Crystal, Space group, Case, Method, Remark, Result
monoclinic Ag1 Cu1 O2, "P2₁/c, monoclinic", "(001) surface plane, film thickness 12.0 Å", r2SCAN meta-GGA, -, surface energy 1.13 J/m2
tetragonal In1 Pd1 Zr6, "I4/mmm, tetragonal", "(100) surface plane, film thickness 6.6 Å", HSE06 hybrid DFT, -, density of states within about 0.2 eV of the Fermi level 1.109 states/eV per atom
Co3PdNi2, P3m1, "(11-20) surface, 3.8 Å film", GGA-PBEsol, -, density of states within about 0.2 eV of the Fermi level 1.373 states/eV per atom; spin polarisation near the Fermi level -71.70 %; largest spin moment on one atom 2.018 μB
monoclinic Au4 Cu2 Sr3, "C2/m, monoclinic", -, HSE06 hybrid DFT, -, calculated band gap 0.00 eV
tetragonal Ag1 Cu1 Hg1 S4 Si1, "I4̄, tetragonal", -, PET-OMAD-S (machine-learned potential), -, transverse speed of sound in a polycrystal 2.034 km/s; elastic Debye temperature 250.8 K
Ti₂ZnN MAX phase, -, -, HSEsol, -, density of states within about 0.4 eV of the Fermi level 0.341 states/eV per atom
tetragonal Mg2 Pd1 Sn2, "I4₁/amd, tetragonal", "(001) surface plane, film thickness 9.8 Å", sX-LDA, doubtful, work function 4.18 eV
orthorhombic Hg2 Mg1 Te3, "Cmc2₁, orthorhombic", "(100) surface plane, film thickness 13.7 Å", HSE06 hybrid DFT, -, ionization potential 5.79 eV